First-principles data

When AuAsTe (P-1) is calculated with MS-PBEl, the N(E) within ~0.2 eV of E$_F$ is 0.318 states/eV per atom.

When Si5C (Cmc21) is calculated with DFT (LDA), the N(E) within ~0.4 eV of E$_F$ is 0.081 states/eV per atom.

We ran DFT (LDA) on the (010) NaSnF$_2$Br surface (P2$_1$/m) (8.1-Å-thick slab) (remark: doubtful: it includes the strain energy of another functional's geometry) and found that its surface formation energy is 0.30 J m⁻².

We ran BLYP on a (10$\bar{1}$0)-oriented film of Fe$_2$Ge (approximately 11 Å thick) and found that its theoretical band-gap energy is 0.00 eV.

We ran hybrid DFT (HSE06) on the (010) ordered Cd$_{0.5}$Zn$_{0.5}$O surface (Pna2$_1$) (6.9-Å-thick slab) and found that its ionization potential (IP) is 6.60 eV.

When neutral Tl on the Y site (TlY) in MgYHgTl (F$\bar{4}$3m) (32-atom cell, chemical potentials of the pure elements) is calculated with r²SCAN+rVV10 (remark: doubtful), the formation energy E$_f$ is 2.12 eV.

We ran hybrid DFT (HSE06) on W substituting for Pd (W$_\text{Pd}$) in A15 V$_3$Pd (1/8 substitution) and found that its ΔE$_{sub}$ is -0.28 eV.

When Se substituting for P (SeP) (8-fold site) in Zr$_3$Pd$_4$P$_4$ (Immm) (1/12 substitution) is calculated with DFT (PBEsol), the N(E) within ~0.4 eV of E$_F$ is 0.399 states/eV per atom.

When Mg2Cu2HfSiO8 (C2/m) is calculated with DFT (r2SCAN), the volume per atom is 10.6 Å3/atom.

We ran MS-B86bl on cubic Laves phase ZrCo$_2$ and found that its N(E) within ~0.4 eV of E$_F$ is 1.211 states/eV per atom.

We ran DFT (PBEsol) on a neutral Ge-site vacancy (VGe) (5-fold site) in ordered BaAg$_2$Sn$_{0.5}$Ge$_{1.5}$ (P$\bar{4}$m2) (30 atoms/cell) and found that its N(E) within ~0.4 eV of E$_F$ is 0.457 states/eV per atom.

When Bi substituting for Se (BiSe) in a sheet of ZrSeTe (1/12 substitution) is calculated with DFT (PBEsol) (remark: doubtful: the k-points may have missed a band edge, or a crossing of bands), the work function is 5.13 eV.

When ordered Zn$_{0.5}$Hg$_{1.5}$GeTe$_4$ (C2) is calculated with BLYP+D3 (remark: doubtful: it includes the strain energy of another functional's geometry), the ΔE$_{mix}$ vs. I$\bar{4}$ Hg$_2$GeTe$_4$ and I$\bar{4}$ Zn$_2$GeTe$_4$ is 5.892 meV per atom.

We ran hybrid DFT (HSE06) on a neutral P-on-Ru antisite (11-fold site) in YRu6P4 (P-6m2) (33-atom cell, from the pure elements) (remark: doubtful: it includes the strain energy of another functional's geometry) and found that its formation energy E$_f$ is 1.63 eV.

We ran hybrid DFT (HSE06) on Cd substituting for Sn in ScAgSn (P63mc) (1 in 12) and found that its N(E) within ~0.4 eV of E$_F$ is 0.238 states/eV per atom.

When a neutral In-site vacancy (VIn) (6-fold site) in Pd$_2$CuIn$_4$ (R$\bar{3}$m) (28 atoms/cell) is calculated with optPBE-vdW, the N(E) within ~0.4 eV of E$_F$ is 0.452 states/eV per atom.

When a neutral In-site vacancy (VIn) (site 2 of 6) in In$_6$TeS$_2$Se$_3$ (Cm) (36-atom cell, chemical potentials of the pure elements) is calculated with r²SCAN+D3(BJ), the formation energy E$_f$ is 2.75 eV.

When W$_2$BC$_2$ (Imm2) is calculated with vdW-DF2 (remark: doubtful: it includes the strain energy of another functional's geometry), the formation energy per atom is 0.60 eV atom⁻¹.

When I substituting for S (IS) in ordered Cs$_2$S$_{0.5}$Se$_{0.5}$ (R$\bar{3}$m) (1/4 substitution) is calculated with DFT (r2SCAN), the unit-cell edge length a is 5.979 Å, the unit-cell parameter c is 29.18 Å, the ⟨d⟩ from the doped site to its 8 NNs is 3.956 Å and the change in cell volume per atom is 5.198 %.

When the (001) CoNi$_2$Sn$_4$ surface (C2/m) (15.0-Å-thick slab) is calculated with DFT (r2SCAN), the theoretical band-gap energy is 0.00 eV.

When HfTi$_2$VO$_8$ (Immm) is calculated with DFT (r2SCAN), the formation energy per atom is -3.21 eV atom⁻¹.

We ran GW (G0W0@r²SCAN) on a neutral O-site vacancy (VO) (next to 4 Ca and 2 Sr) in ordered Sr$_{0.5}$Ca$_{0.5}$O (P4/mmm) (32 atoms/cell) (remark: doubtful) and found that its theoretical widest DOS gap near the Fermi level E$_F$ is 2.461 eV.

When neutral Fe on the Al site (FeAl) in FeAlO$_4$ (I4$_1$md) (36 atoms/cell) is calculated with DFT (PBEsol) (remark: not the ground state), the theoretical E$_{gap}$ (HOMO-LUMO) is 0.000 eV.

We ran DFT (PBEsol) on the (100) InGaNSb surface (Pmn2$_1$) (11.5-Å-thick slab) and found that its CBM depth below vacuum is 4.35 eV.

We ran hybrid DFT (HSE06) on the (110) Fe$_2$CoPtNi$_2$ surface (P4mm) (7.3-Å-thick slab) (remark: doubtful: it includes the strain energy of another functional's geometry) and found that its surface formation energy is 1.79 J m⁻².

When Al substituting for Ge (AlGe) in CaYPd$_5$Ge$_2$ (P4/mmm) (1/8 substitution) is calculated with r²SCAN+SOC, the N(E) within ~0.4 eV of E$_F$ is 0.461 states/eV per atom.

When AgGa2AsSe2 (I-4m2) is calculated with r²SCAN+D4, the volume per atom is 23.9 Å3/atom.

When Pd$_4$Cu$_3$InSn (Cm) is calculated with DFT (PBEsol), the formation energy per atom is -0.34 eV atom⁻¹.

When a sheet of Ga2Te5 (Cmc21) (1 layer) is calculated with HSE06+D3, the ionization potential (IP) is 5.30 eV.

We ran DFT (r2SCAN) on the (110) TiAu$_2$Al surface (Fm$\bar{3}$m) (4.5-Å-thick slab) and found that its work function is 4.43 eV.

We ran DFT (LDA) on TiNi$_3$Si$_8$ (R$\bar{3}$m) (remark: doubtful: it includes the strain energy of another functional's geometry) and found that its formation energy per atom is -0.42 eV atom⁻¹.

We ran WC on Nb substituting for W (Nb$_\text{W}$) in TiV$_4$W (F$\bar{4}$3m) (1/4 substitution) and found that its N(E) within ~0.4 eV of E$_F$ is 1.426 states/eV per atom.